First-principles data

DFT (PBEsol) run on RuW₂ in P3̄m1 finished: N(E) within ~0.2 eV of E_F = 1.051 states/eV per atom, arithmetic mean of the Voigt and Reuss shear moduli = 78.40 GPa, VRH Young's modulus = 217.1 GPa, elastic constant C11 = 463.2 GPa, elastic constant C12 = 290.9 GPa, elastic constant C13 = 203.5 GPa
BLYP run on Cu5Pt7 in P3m1 (remark: doubtful: it includes the strain energy of another functional's geometry) finished: E_f = 0.04 eV atom⁻¹